Computed values

When the reaction Hf(NMe2)4 → C8H23HfN4* + H* (by C-H scission; Hf(NMe2)4 = tetrakis(dimethylamido)hafnium) at a full inhibitor layer of 1-octanethiol (bound by OctSH → C8H17S* + ½ H2; 6.1 per nm²), less one molecule per cell, on bare Cu(111) (1.48 nm² cell) is calculated with r²SCAN+rVV10 (remark: not checked against measurements; from a constrained structure, not a true saddle), the ΔE‡ relative to the separated reactants is 3.85 eV and the ΔE‡ (from the adsorbed state) is 4.46 eV.

We ran optB88-vdW//r²SCAN+rVV10 on the reaction O-H* + SiCl4 → O-SiCl3* + HCl on amorphous SiO2 surface with an OH density of 4.1 nm⁻² (1.45 nm² cell) (remark: r2SCAN+rVV10 missed its lab check on barriers; one patch of a glass that a learned potential made; the slab has a lower form) and found that its ΔE‡ relative to the separated reactants is 0.48 eV.